We ran HSE06+D3(BJ) on Te_Se (site 3 of 3) in Ge2SSe3 in #8 (8.33% Te) and found that its computed widest gap in the density of states around E_F is 1.679 eV and its computed gap between the highest occupied and lowest unoccupied levels is 1.679 eV.

We ran EAM (force field) on Co2Pd3Ni2 in #160 (remark: without LO-TO splitting) and found that its highest phonon wavenumber at q = 0 (without LO–TO splitting) is 289 cm^-1.

We ran r²SCAN+rVV10 on the (100) surface of WVO4 in Pmn21 (4.2 Å film) and found that its net magnetic moment μ is 0.06 μ_B/atom.

We ran HSE12 on V2WFe(110) in #225 (4.2 Å film) and found that its E_vac − E_F is 4.65 eV.

When Sn5Se5S in #12 is calculated with r2SCAN, the average distance d_avg from Sn to the 6 nearest atoms is 2.906 angstrom.

We ran HSE06+D3(BJ) on WSnS4 in P-3m1 and found that its computed widest gap in the density of states around E_F is 0.243 eV and its computed gap between the highest occupied and lowest unoccupied levels is 0.243 eV.

We ran r2SCAN on the (100) surface of Co2N in Pnnm (8.4 Å film) (remark: doubtful: it includes the strain energy of another functional's geometry) and found that its surface formation energy is 2.25 J/m2.

We ran r2SCAN on the (010) surface of V9W in P21/m (8.4 Å film) and found that its average nearest-neighbour interatomic distance is 2.472 angstrom, its slab thickness between the outermost nuclei is 6.266 angstrom and its minimum distance between any two atoms is 2.450 angstrom.

When Pb substituting for Al in a sheet of AlCl3 (1 in 8) is calculated with HSE06, the computed widest gap in the density of states around E_F is 4.596 eV, the computed gap between the highest occupied and lowest unoccupied levels is 0.899 eV, the net spin magnetic moment per cell is 1 μB and the maximum atom-resolved spin moment is 0.259 μB.

We ran HSE06 on Ga7AlP2As6 in #160 and found that its computed widest gap in the density of states around E_F is 1.702 eV and its computed gap between the highest occupied and lowest unoccupied levels is 1.702 eV.

When Cd4HgS4Se(010) in #8 (6.2 Å film) is calculated with r2SCAN, the computed band gap is 1.86 eV.

We ran r2SCAN on InGa6As4Sb3 in #1 and found that its length of lattice vector a is 4.191 angstrom, its unit-cell edge length b is 7.273 angstrom and its cell length c is 12.54 angstrom.

We ran PBEsol on TiPdNiSn(110) in #216 (6.6 Å film) and found that its E_vac − E_F is 4.50 eV.

We ran TM on Va_Rh× in Mg4Rh2Ag3 in #164 (36-atom cell, from the pure elements) (remark: doubtful: it includes the strain energy of another functional's geometry) and found that its formation energy E_f is 1.18 eV.

We ran LDA on α-Sr2CrO4(001) (6.3 Å film) and found that its mean density of states in a window of roughly ±0.2 eV centred on E_F is 0.444 states/eV per atom, its spin polarisation near the Fermi level is 88.19 % and its maximum atom-resolved spin moment is 1.581 μB.

We ran HSE06 on Sb_Si (3-fold site) in GeSi2C3 in #8 (1 in 12) and found that its computed widest gap in the density of states around E_F is 0.999 eV and its computed gap between the highest occupied and lowest unoccupied levels is 0.000 eV.

We ran vdW-DF-C09 on Mg3Ir2PtIn3 in P-62m and found that its mean density of states in a window of roughly ±0.2 eV centred on E_F is 0.438 states/eV per atom.

When GaBP2 in #156 is calculated with PBEsol, the Voigt–Reuss–Hill shear modulus is 72.48 GPa, the isotropic Young's modulus in the Voigt–Reuss–Hill (VRH) scheme is 178.2 GPa, the c11 is 196.7 GPa, the c12 is 66.00 GPa, the c13 is 41.46 GPa and the c33 is 306.7 GPa.

We ran N12 on a sheet of SnAsSe3 in R3m (2 layers) and found that its mean density of states in a window of roughly ±0.2 eV centred on E_F is 0.533 states/eV per atom.

When MgB4 in #62 is calculated with LDA, the computed widest gap in the density of states around E_F is 0.356 eV and the computed gap between the highest occupied and lowest unoccupied levels is 0.356 eV.

We ran r2SCAN on MnHgTe2(11-20) in #166 (3.8 Å film) and found that its ionization potential is 5.18 eV.

We ran r2SCAN on CaIn2 in #194 and found that its volume is 27.1 Å³ per atom.

When Cd2HgSSe2 in #36 is calculated with rev-vdW-DF2 (remark: doubtful: it includes the strain energy of another functional's geometry), the ΔH_f is -0.44 eV atom⁻¹.

We ran LDA on Zr_Sc in ScNi4As2 in #136 (1 in 4) and found that its mean density of states in a window of roughly ±0.4 eV centred on E_F is 0.732 states/eV per atom.

We ran r²SCAN+D3(BJ)-ATM on P_i× in B4PAs2Sb in #25 (64-atom cell) and found that its computed widest gap in the density of states around E_F is 0.807 eV and its computed gap between the highest occupied and lowest unoccupied levels is 0.000 eV.

We ran rVV10 on Va_Te× (site 2 of 2) in Hf5S2Se6Te2 in #156 (45-atom cell) and found that its mean density of states in a window of roughly ±0.4 eV centred on E_F is 0.310 states/eV per atom.

When Pd3Ge(010) in #62 (7.8 Å film) is calculated with r2SCAN, the E_vac − E_F is 4.36 eV.

When Va_Au× in ZrAuInSn in #47 (32-atom cell, from the pure elements) is calculated with PET-OMAD-S (machine-learned potential), the formation energy E_f is 1.07 eV.

We ran HSE06+D3 on a 2D sheet of PbMnBr4 in #10 (3 layers) and found that its maximum atom-resolved spin moment is 4.581 μB.

We ran r²SCAN+rVV10 on K2LiAgTiS4 in #1 and found that its onset energy of strong light absorption (abs. coeff. 10/μm) is 2.593 eV, its reflectivity at 589 nm is 19.36 %, its optical constant n at 589 nm is 2.522, its optical constant k at λ = 589 nm is 0.325, its optical constant n at 193 nm is 1.755 and its optical constant k at λ = 193 nm is 1.247.

We ran r2SCAN on Pb substituting for In (next to 2 Sb and 4 Se) in In2SbSe in P4/mmm (1 in 16) and found that its mean density of states in a window of roughly ±0.4 eV centred on E_F is 0.303 states/eV per atom.

When Mg2Co4As3P in #38 is calculated with r2SCAN, the computed band gap is 0.00 eV.